According to HSEsol, a Cr substitutional on Ga in gallium mononitride (in its lowest form at each charge) (remark: not checked against measurements) has an ε(+/0) − E_v of 2.10 eV, a rate of change with pressure of E_T − E_V for the (+1/0) level of 11 meV/GPa and a pressure coefficient of E_C − ε(+1/0) of 25 meV/GPa.
At the HSE06 level, a B substitutional on Si adjacent to an O-site vacancy in quartz (silicon(IV) oxide) (P3_221) (net spin 0 μB at charge +1 and 1 μB at charge 0, in a metastable form at charge +1) shows an ε(+/0) − E_v of 3.67 eV and a donor ionization energy (+/0) of 4.15 eV.
At the HSE06 level, an Os substitutional on Ga in beta-gallium sesquioxide (C2/m) (in its lowest form at each charge) (remark: not checked against measurements) shows an ε(+/0) − E_v of 3.39 eV, a rate of change with pressure of E_T − E_V for the (+1/0) level of 7 meV/GPa and a pressure coefficient of E_C − ε(+1/0) of 39 meV/GPa.
According to G0W0@r2SCAN + r2SCAN relaxation energies, a Ru interstitial defect in α-aluminium trifluoride (remark: a lower state may be missing; less sure for a partly filled d or f shell; the host's gap may be too narrow; not converged with the cell's size; not checked against measurements) has an acceptor ionization energy (0/-) of 10.16 eV and an ε(-/2-) − E_v of 12.04 eV.
According to r²SCAN, a C substitutional on B adjacent to a N-site vacancy in c-boron nitride (in its lowest form at each charge) (remark: the pair may not be bound; not checked against measurements) has an ε(2+/+) − E_v of 1.97 eV, a rate of change with pressure of E_T − E_V for the (+2/+1) level of -9 meV/GPa and a pressure coefficient of E_C − ε(+2/+1) of 12 meV/GPa.
According to HSE06, a N interstitial defect in trigonal yttrium oxide fluoride (remark: a lower state may be missing; the carriers may be the host's own; a charge may not be stable; the host's gap may be too narrow; this method missed its lab check) has an ε(3+/2+) − E_v of 1.02 eV and an E_c − ε(3+/2+) of 5.61 eV.
According to HSE06, Te on Se's site in free-standing monolayer 1T-SnSe2 (remark: the defect holds the carrier little better than the perfect sheet does; such values missed their lab check) has an ε(2+/0) − E_v of 0.11 eV, an E_c − ε(2+/0) of 1.41 eV and a Fermi-level position of the +2/0 charge-state transition, with the vacuum level as zero of -6.47 eV.
At the HISS level, a B interstitial defect in monoclinic hafnium(IV) oxide (net spin 0 μB at charge +3 and 1 μB at charge +2, in a metastable form at charge +3) (remark: one charge is never the lowest (negative U); this method missed its lab check) shows an ε(3+/2+) − E_v of 4.77 eV and an E_c − ε(3+/2+) of 1.80 eV.
At the r2SCAN+rVV10 level, O adatom on a freestanding 2H-WTe2 monolayer (remark: the same atoms are lower as another defect; such values missed their lab check) shows an acceptor ionization energy (0/-) of 1.38 eV, an E_c − ε(0/-) of -0.20 eV and a Fermi-level position of the 0/-1 charge-state transition, with the vacuum level as zero of -3.50 eV.
At the r2SCAN with HSE06 band edges level, Ca at a substitutional site in carbon (Fd-3m) (remark: not converged with the cell's size; the host's gap may be too narrow) shows an ε(-/2-) − E_v of 3.96 eV and an E_c − ε(-/2-) of 1.34 eV.
At the HSE06 level, N on S's site in free-standing monolayer 1T-ZrS2 (remark: depends on the cell's size; one charge is never the lowest in HSE06 (negative U); such values missed their lab check) shows an ε(+/0) − E_v of 0.54 eV, a donor ionization energy (+/0) of 1.51 eV and a Fermi-level position of the +1/0 charge-state transition, with the vacuum level as zero of -6.57 eV.
According to r2SCAN with HSE06 band edges, interstitial Ta in alpha-Al2O3 (R-3c) (remark: a lower state may be missing; spin-orbit coupling matters here, and is left out; less sure for a partly filled d or f shell; a charge may not be stable; the host's gap may be too narrow) has an ε(2-/3-) − E_v of 8.10 eV and an E_c − ε(2-/3-) of 0.01 eV.